Sr₆RhRu₂O₁₂ in C2/m / r²SCAN / ΔEf -2.33 eV/atom
Cs₂LiYBi₂ in Ibam / r2SCAN+rVV10 / ΔEf -0.78 eV/atom
starkeyite (MgSO₄·4H₂O) / r2SCAN+rVV10 / ΔEf -1.46 eV/atom [experimental value: formation enthalpy = -2495.3 kJ/mol for MgSO4(H2O)4 (298 K)]
Sb₃TeSe₆ in P2₁/m / r2SCAN+rVV10 / ΔEf -0.14 eV/atom
CaRu₂O₆ in P3̄1m / r²SCAN / ΔEf -1.66 eV/atom
TaVMo₁₄ in Cmmm / r²SCAN / ΔEf -0.06 eV/atom
Ba2TiAs3 in Cmcm / r2SCAN+rVV10 / ΔEf -1.26 eV/atom
NpH₃F₉ in Cc / r2SCAN+rVV10 / ΔEf -2.53 eV/atom
Cs2PtCl4 in P4/mmm / r2SCAN+rVV10 / ΔEf -1.65 eV/atom
NaTl3Mn2Cl8 in P-3m1 / r2SCAN+U+rVV10 / ΔEf -1.44 eV/atom
La₂PtS in R3̄m / r2SCAN+rVV10 / ΔEf -1.75 eV/atom
La₂FeAl₃ in P6₃/mmc / r²SCAN / ΔEf -0.35 eV/atom
TiFeRh₆ in P4/mmm / r²SCAN / ΔEf -0.39 eV/atom
Mo₂Fe₃B₂ in Cmmm / r²SCAN / ΔEf -0.27 eV/atom
AgSb₂S₄ in C2/c / r²SCAN / ΔEf -0.18 eV/atom
Li₂Au₂GaGe in P6̄m2 / r²SCAN / ΔEf -0.43 eV/atom
PrPt2B2C in I4/mmm / r²SCAN / ΔEf -0.69 eV/atom
Ni₆AlAs in P4/mmm / r²SCAN / ΔEf -0.29 eV/atom
Cs₂TlNpCl₆ in Pmmn / r2SCAN+U / ΔEf -2.12 eV/atom
Cs4LaCe3S8 in R-3m / r2SCAN+rVV10 / ΔEf -2.15 eV/atom
Cu5ZnAl2 in I41/amd / r²SCAN / ΔEf -0.19 eV/atom
KZrTe2 in R3m / r2SCAN+rVV10 / ΔEf -1.16 eV/atom
Y5Zn3 in P4/mmm / r²SCAN / ΔEf -0.28 eV/atom
La₄Se₅S in Immm / r2SCAN+rVV10 / ΔEf -2.27 eV/atom